{"formula": "NbMoRu6", "sg": "P4/mmm", "case": "+3% biaxial strain in the (001) plane", "xc": "PET-OMat-S (machine-learned potential)", "energy relative to the unstrained cell [meV/atom]": 26.31, "mean in-plane stress, positive in tension [GPa]": 9.458}